{"formula": "bare, unpassivated (110) NiAl", "case": "Mo atom (bonded to 5 Cl, and to Ni of the surface) of intact adsorbed MoCl5, coverage 1.08 per nm²", "xc": "RPBE ΔSCF on r2SCAN+rVV10 geometries", "remark": "not checked against measurements; may be in another magnetic state; about the mean of a spin-split line; less sure for a transition metal in a compound", "vacuum-referenced Mo 3d5/2 binding-energy shift from Mo bonded to 6 C in gas-phase molybdenum hexacarbonyl (using the adsorbate-free surface's work function) [eV]": -2.14}
{"formula": "CH2CHCH2O* → CH2CHCH2* + O* on Co(0001)", "xc": "harmonic transition-state theory on r2SCAN+rVV10//rev-vdW-DF2", "remark": "the same calculation in rev-vdW-DF2 missed its lab check on barriers", "200 °C forward rate constant, log10(k/s⁻¹)": 7.4, "300 °C forward rate constant, log10(k/s⁻¹)": 8.5, "400 °C forward rate constant, log10(k/s⁻¹)": 9.2, "log10 of the backward rate constant in site⁻¹ s⁻¹ at 300 °C and unit coverages": -0.2}
{"formula": "adsorbed BH on the (111) surface of platinum", "case": "1.29 nm² cell", "xc": "rev-vdW-DF2", "Φ at 0.8 adsorbates per nm² [eV]": 5.91, "mean net charge per adsorbate from Bader analysis, coverage 0.8 per nm² [e]": 0.50, "Φ at 2.3 adsorbates per nm² [eV]": 5.83, "mean net charge per adsorbate from Bader analysis, coverage 2.3 per nm² [e]": 0.51, "Φ at 4.7 adsorbates per nm² [eV]": 5.71, "mean net charge per adsorbate from Bader analysis, coverage 4.7 per nm² [e]": 0.51}
{"formula": "decomposition of adsorbed CH3CH to adsorbed CH3 and adsorbed CH on Al-terminated θ-CuAl2(001)", "xc": "harmonic transition-state theory on optB88-vdW//rev-vdW-DF2", "remark": "the same calculation in rev-vdW-DF2 missed its lab check on barriers", "200 °C forward rate constant, log10(k/s⁻¹)": -3.1, "300 °C forward rate constant, log10(k/s⁻¹)": -0.2, "400 °C forward rate constant, log10(k/s⁻¹)": 1.8, "log10 of the backward rate constant in site⁻¹ s⁻¹ at 300 °C and unit coverages": -3.6}
{"formula": "CCCC(a) → 2 C2(a) over Mo(110)", "xc": "optB88-vdW//rev-vdW-DF2", "remark": "the same calculation in rev-vdW-DF2 missed its lab check", "activation energy from the adsorbed reactant [eV]": 0.54}
{"formula": "adsorbate-free Cu(111)", "case": "Cl atom (in CCl2; bonded to C, and to Cu of the surface; one of 2 alike) of reacted CCl4 (split into CCl2 (on Cu) and 2 × Cl (on Cu)), coverage 1.14 per nm²", "xc": "PBEsol ΔSCF on r2SCAN+rVV10 geometries", "remark": "its lab check passed, but had no case like this; other products may be lower", "binding energy E_b of the chlorine 2p3/2 level with respect to the Fermi energy after calibration to one experimental line [eV]": 199.71}
{"formula": "CuBi", "sg": "Pmma", "case": "r2SCAN structure, axes b < a < c", "xc": "GGA-PBEsol", "remark": "without dispersion, so weakly bound layers or chains may lie too far apart", "G/A (ballistic) across (111) [×10¹⁵ S/m²]": 0.440}
{"formula": "an extra In atom in amorphous Al3O3N", "case": "Fermi level at mid-gap", "xc": "r2SCAN+rVV10 on r2SCAN geometries", "remark": "not checked against measurements; a learned potential made the glass", "thermodynamically stable charge state [e]": 1}